compound & space group & system & theory & remark & result \\
\hline
Mg3Sc2Ru & P4/mmm & - & r2SCAN & - & mean atomic volume 20.9 Å3/atom \\
Al$_{4}$PN$_{3}$ & P$\bar{4}$3m & - & r2SCAN & - & E$_{f}$ -1.10 eV per atom \\
Ca$_{2}$HgGe & Fm$\bar{3}$m & - & HSE06 & - & E$_{f}$ -0.60 eV per atom \\
Sn$_{3}$TeSe$_{5}$ & R3 & - & r2SCAN+rVV10 & doubtful: it relaxed to a cell whose proportions differ from the given one's by over 8% & effective mass of electrons 0.29 m₀ \\
Cs4H4Se3S & Cm & - & HSE06 & doubtful: it includes the strain energy of another functional's geometry & CsHS–CsHSe mixing energy (P21/m endmembers as reference) 1.313 meV/atom \\
Cs$_{5}$CuAs$_{2}$ & R$\bar{3}$m & - & HSE06 & - & mean atomic volume 39.7 Å3/atom \\
ScAlN$_{2}$ & P$\bar{4}$m2 & (110) in-plane biaxial strain of +1% & PBEsol & - & calculated smallest valence-to-conduction band gap at the same k-point 2.885 eV \\
Ni$_{7}$Au & Fm$\bar{3}$m & - & PBEsol & - & lowest ω$_{opt}$(Γ) (< 0 if imaginary) 104.7 1/cm \\
TaV$_{2}$MoP$_{4}$ & Pmm2 & - & r2SCAN & - & bulk resistivity at room temperature 36.1 μΩ cm \\
Cu$_{2}$CdSiSTe$_{2}$Se & Cm & - & LDA & - & mean atomic volume 23.0 Å3/atom \\
CaZn2AlSi & Imm2 & - & HSE06 & - & calculated energy band gap 0.00 eV \\
Ru$_{2}$CuAl & Pmmm & - & PBEsol & - & intraband plasma energy for polarisation parallel to the c axis 6.264 eV; ⟨ρλ⟩ (orientational average) 5.068 10⁻¹⁶ Ω m²; ρ$_{0λ}$ within the basal plane 4.861 10⁻¹⁶ Ω m²; (ρλ)_c 5.538 10⁻¹⁶ Ω m²; Poisson's ratio (Voigt–Reuss–Hill average) 0.314; longitudinal wave velocity of the polycrystalline aggregate 6.183 km/s \\